Calculated properties

| Formula | Space group | System | Functional | Formation energy [eV] |
|---|---|---|---|---|
| Zr₈O₂N₃ | C2/m | neutral nitrogen vacancy defect, at the N-rich extreme | r²SCAN | 3.5 |
| Cu2CdGeTe2S2 | C2 | neutral Cd vacancy, Cd-rich | r2SCAN+rVV10 | 1.4 |
| Sc4InN3 | P63/mmc | neutral N vacancy, N-rich | r²SCAN | 4.8 |
| KAuCd₃ | Cmcm | neutral cadmium vacancy defect, at the Cd-rich extreme | r²SCAN | 0.7 |
| Bi₄SeS₅ | R3̄m | neutral bismuth vacancy defect, at the Bi-rich extreme | r2SCAN+rVV10 | 3.0 |
| Ca₅Al₂Sb₆ | Pbam | neutral antimony vacancy defect, at the Sb-rich extreme | r2SCAN+rVV10 | 1.5 |
| wurtzite-derived magnesium germanium nitride | - | neutral nitrogen vacancy defect, at the N-rich extreme | r²SCAN | 3.5 |
| MgZrCl₆ | P3̄1c | neutral chlorine vacancy defect, at the Cl-rich extreme | r2SCAN+rVV10 | 4.1 |
| MgTiN₂ | R3̄m | neutral nitrogen vacancy defect, at the N-rich extreme | GGA-PBEsol | 2.0 |
| Ba₃AlAs₃ | Cmce | neutral aluminum vacancy defect, at the Al-rich extreme | r²SCAN | 3.2 |
| Ho₅Tl₃ | P6₃/mcm | neutral thallium vacancy defect, at the Tl-rich extreme | r²SCAN | 2.2 |
| Cu3MgFe2O8 | R-3m | neutral O vacancy, O-rich | r2SCAN+U | 1.8 |
| Lu₂ZrO₅ | C2/c | neutral lutetium vacancy defect, at the Lu-rich extreme | r²SCAN | 13.3 |
| Ag₄SnSe₅ | I4/m | neutral silver vacancy defect, at the Ag-rich extreme | r²SCAN | 0.7 |
| LaMg₃Rh | P2₁/m | neutral magnesium vacancy defect, at the Mg-rich extreme | r²SCAN | 1.2 |
| CsAgHfSe₃ | Cmcm | neutral hafnium vacancy defect, at the Hf-rich extreme | r2SCAN+rVV10 | 5.4 |